DFT results

Calculations on CdCl6Pd (P-31c) with r2SCAN+rVV10 yield a theoretical density of 3.65 g cm⁻³, an E_compound − E_competing phases of -27 meV atom⁻¹ and a cohesive energy (E_coh) of 2.63 eV/atom.